Computed values

At the HSE06 level, an O vacancy (charge +1; the missing O was bonded to 2 Ga and 1 Zn; nearest metals Ga at 1.7 Å, Ga at 1.8 Å, Zn at 2.0 Å, In at 3.7 Å and Zn at 3.8 Å) in a-InGaZnO$_{4}$ (remark: not checked against measurements; a learned potential made the glass) shows an energy relative to the mean of the two neighbouring charge states (positive if this form is never stable) of 1.09 eV.